Simulation summary

At the r2SCAN+rVV10 with HSE06 band edges level, tetragonal PbTiO₃(100) covered by monoclinic ZrTe₃(001) (remark: this method failed a lab check: a barrier's change between two metals on one substrate) shows a ΦBn of 2.27 eV and a ΦBp of 0.591 eV.
At the r2SCAN+rVV10 with HSE06 band edges level, layered antiperovskite Na₄OI₂(001) deposited on tetragonal AuI(001) shows a VBO (film − the substrate) of -0.211 eV and a CBO (film − the substrate) of 1.41 eV.
At the r2SCAN+rVV10 with HSE06 band edges level, cubic AgCl(100) deposited on tetragonal GeO₂(100) shows a VBO (film − the substrate) of 3.02 eV and a CBO (film − the substrate) of 1.63 eV.
At the r2SCAN+rVV10 with HSE06 band edges level, cubic Li₂Te(111) deposited on tetragonal BaTiO₃(210) shows a VBO (film − the substrate) of 2.04 eV and a CBO (film − the substrate) of 1.68 eV.
At the r2SCAN+rVV10 with HSE06 band edges level, orthorhombic Ba₂ZnAs₂(010) covered by tetragonal Sn(100) (remark: this method failed a lab check: a barrier's change between two metals on one substrate) shows a ΦBn of 0.0751 eV and a ΦBp of 1.04 eV.
According to r2SCAN+rVV10 with HSE06 band edges, 1L-GeI₂/1L-SnSe₂ (remark: this method failed a lab check: barrier for holes) has a VBO (bottom layer − the top layer) of -0.210 eV.
At the r2SCAN+rVV10 with HSE06 band edges level, monolayer InSe on Al(111) (remark: this method failed a lab check: a barrier's change between two contacts, against spectra) shows a ΦBn of 0.203 eV and a ΦBp of 2.21 eV.
According to r2SCAN+rVV10, an Os(0001) coating on Ta₂C(01−12) has an ideal work of separation (W_sep) of 4.33 J m⁻², an adhesion work (no more than twice the surface energy of the metal) of 4.33 J m⁻², a contact angle (CA) of 79.1 deg and an equilibrium interfacial distance d0 of 2.02 angstrom.
According to r2SCAN+rVV10, the TaN(110)/1L-BiOBr contact (remark: the sheet didn't stay whole) has an ideal work of separation (unrelaxed) of 2.71 J m⁻², a monolayer–substrate separation of 2.49 angstrom, a WF of the contact of 4.36 eV and an E_vac(with sheet) − E_vac(without sheet) of 0.681 eV.
According to r2SCAN+rVV10, 1L-HfS₂/1L-Mo₀.₇₅W₀.₂₅S₂ has an adhesion energy of 15.9 meV/Å², an interlayer distance d of 3.33 angstrom and a potential step due to the interface dipole of 0.0253 eV.
According to r2SCAN+rVV10, Fm-3m Au(111) on P-1 Ca2V2O7(001) (remark: this method failed a lab check: work of separation) has a separation work of 0.650 J m⁻².
According to r2SCAN+rVV10, cubic Ca(111) on a rhombohedral Ba₃Nb₂O₈(0001) substrate has a shortest film–substrate distance of 2.34 angstrom.
According to r2SCAN+rVV10 with HSE06 band edges, trigonal La₂O₃(0001) covered by bcc Nb(111) (remark: this method failed a lab check: a barrier's change between two metals on one substrate) has a ΦBn of 1.29 eV and a ΦBp of 3.98 eV.
According to r2SCAN+rVV10, cubic CaF₂(110) on a cubic RuSi(110) substrate has a separation work of 0.630 J m⁻², a shortest film–substrate distance of 1.68 angstrom and an interface dipole potential step ΔV of -2.09 eV.
According to r2SCAN+rVV10, face-centered cubic Ag(111) on a trigonal Sm₂O₂S(01-11) substrate, coincidence cell 2 (remark: this method failed a lab check: work of separation) has a separation work of 0.813 J m⁻².
At the r2SCAN+rVV10 with HSE06 band edges level, monoclinic PrNbO₄(110) deposited on cubic Si(111), coincidence cell 3 (remark: 4f levels left out) shows a VBO (film − the substrate) of -2.16 eV and a CBO (film − the substrate) of 1.96 eV.
At the r2SCAN+rVV10 level, P63/mmc La(0001) on Fm-3m TaN(100), fit 2 shows a separation work of 2.38 J m⁻², a shortest film–substrate distance of 2.45 angstrom and a contact potential difference of 0.356 eV.
At the r²SCAN level, CuHf on a-Al₂O₃ (remark: a learned potential made the glass) shows a vacuum work function of the separated metal slab of 3.64 eV and a work of separation W_sep without relaxation of 2.78 J m⁻².
According to r2SCAN+rVV10, P63/mmc Re(10-10) on P-4m2 InGaSb2(100) [zincblende (110)] (remark: this method failed a lab check: work of separation) has a separation work of 2.23 J m⁻².
According to r2SCAN+rVV10 with HSE06 band edges, orthorhombic Ag₂SeO₄(001) covered by TaN(10-10) (P-62m) (remark: this method failed a lab check: a barrier's change between two metals on one substrate) has a ΦBn of -0.0576 eV and a ΦBp of 2.09 eV.
When the interface of ZnTe with CdSe is measured, the conduction band offset is 1.35 eV (ZnTe's edge is the higher, film) and the valence band offset is 0.7 eV (ZnTe's edge is the higher, derived from conduction offset and gaps). At the HSE06 with spin–orbit coupling level, CdSe/ZnTe on InP(110) shows a CBO (second layer − the first layer) of 1.53 eV, a VBO (first layer − the second layer) of -0.852 eV, a calculated energy gap of the first layer of 1.30 eV and a calculated energy gap of the second layer of 1.97 eV.
At the r2SCAN+rVV10 with HSE06 band edges level, an Au(111) coating on LaScO₃(100) shows a ΦBn of 3.10 eV.
According to HSE06 with spin–orbit coupling, the interface of Ge with Si₀.₇₁₈₇₅Ge₀.₂₈₁₂₅, (001) orientation, at the in-plane lattice constant of Si₀.₂₅Ge₀.₇₅ has a CBO (second layer − the first layer) of -0.499 eV, a VBO (first layer − the second layer) of 0.520 eV, a calculated energy gap of the first layer of 0.704 eV and a calculated energy gap of the second layer of 0.725 eV.
At the r2SCAN+rVV10 with HSE06 band edges level, α-B₆O(10-11) covered by hexagonal AuSn(10-10) (remark: this method failed a lab check: a barrier's change between two metals on one substrate) shows a ΦBn of 1.80 eV and a ΦBp of 1.00 eV.
At the r2SCAN+rVV10 level, hexagonal AuSn(10-10) on a tetragonal MnGa(001) substrate shows a separation work of 2.43 J m⁻² and a shortest film–substrate distance of 2.66 angstrom.
At the r2SCAN+rVV10 with HSE06 band edges level, orthorhombic AgCuS(010) covered by α-Al(100) (remark: this method failed a lab check: a barrier's change between two metals on one substrate) shows a ΦBn of 0.237 eV and a ΦBp of 0.892 eV.
At the a dielectric-dependent hybrid with spin–orbit coupling level, the interface of β-In₀.₂₅Ga₁.₇₅O₃ with β-Al₀.₅In₀.₅GaO₃, (001) orientation, at the in-plane lattice constant of β-Al₀.₅In₀.₅GaO₃ shows a CBO (second layer − the first layer) of 0.172 eV, a calculated energy gap of the first layer of 4.66 eV and a calculated energy gap of the second layer of 4.66 eV.
According to r2SCAN+rVV10, P63/mmc K3As(0001) on Pnma Ca2Si(100) has a separation work of 0.764 J m⁻², a shortest film–substrate distance of 2.99 angstrom and an interface dipole potential step ΔV of -1.17 eV.
According to r2SCAN+rVV10, cubic LaRu₂(110) on a cubic InAs(110) substrate has a shortest film–substrate distance of 2.42 angstrom and an interface dipole potential step ΔV of -0.712 eV.
According to r2SCAN with HSE06 band edges, IrZr on a-ZrO₂ (remark: a learned potential made the glass; doubtful) has a ΦBp of 4.05 eV.
At the r²SCAN level, Sc2O [Fd-3m] shows a volume of 15.5 Å³/atom.
According to r2SCAN+rVV10, fcc Co(111) on a trigonal La₂O₃(0001) substrate (remark: this method failed a lab check: work of separation) has a separation work of 1.34 J m⁻².